First-principles data

r2SCAN gives Cd(HCO2)(OH) [Pmn2_1, #31] a magnetization M of 0.0 μB/atom.
r2SCAN gives LiCu2Au [P4/nmm] a density ρ of 10.25 g/cm3, an atomisation energy per atom of 3.37 eV atom⁻¹ and a D(EF) of 0.253 per eV per atom.
r2SCAN gives xenotime-type lutetium(III) phosphate a high-frequency dielectric constant ε∞ of 3.17, a wavenumber of the lowest optical phonon at the Γ point of 120 1/cm and a highest zone-centre phonon wavenumber with the longitudinal-optical (LO) correction of 1193 1/cm.
r2SCAN predicts that HfKLiSe3 [Cmcm, #63] has a high-frequency dielectric constant ε∞ of 6.36, a frequency of the lowest-lying optical mode of 37 1/cm, a highest zone-centre phonon wavenumber with the longitudinal-optical (LO) correction of 463 1/cm, a maximum refractive index n over all polarization directions of 2.78 and a maximum principal value of the hafnium Born effective charge tensor of 7.54 e.
B3LYP predicts that C2O6PbPd [P-1, #2] has a mean atomic volume of 15 Å³/atom.
r²SCAN+rVV10 gives Br7Cl2Li9 [Fm-3m, #225] a mean atomic volume of 19 Å³/atom.
HSE06 predicts that LuBiMoO6 [Pca21] has a calculated Eg of 3.5 eV.
r²SCAN+rVV10 gives magnesium nitride chloride [R-3m, #166] a conduction-band effective mass of 0.27 m0.
r²SCAN+rVV10 predicts that IMg2P [R-3m, #166] has a maximum eigenvalue of the hole effective-mass tensor of 3.083 m0, an energy separation to the next band at the valence band maximum of 0.12 eV and a limited density-of-states mass mde for electrons of 1.80 m0.
an independent-particle absorption spectrum (r²SCAN, shifted to HSE06's gap) predicts that Cs3P7 [P4_1, #76] has a Δn(589 nm) of 0.014, a n at 589 nm of 2.39 and a calculated blueshift of the optical absorption onset from the electronic band gap of 0.06 eV.
r²SCAN+rVV10 predicts that Na3SCl [R3c] (remark: without LO-TO splitting) has a highest phonon wavenumber at q = 0 (without LO–TO splitting) of 277 1/cm.
r²SCAN+D4 predicts that α-hafnium nitride iodide (remark: without LO-TO splitting) has a highest phonon wavenumber at q = 0 (without LO–TO splitting) of 669 1/cm.